r2SCAN+rVV10 run on monoclinic Y2Be2B2O10H4 (P21, no. 4) finished: incompressibility = 156 GPa
r2SCAN+U run on orthorhombic CrMnBaO6 (Pmc21, no. 26) finished: largest atomic magnetic moment = 2.58 μB, spontaneous magnetization = 0.00 T, energy advantage of parallel spin alignment over the best alternative arrangement = -14 meV per magnetic atom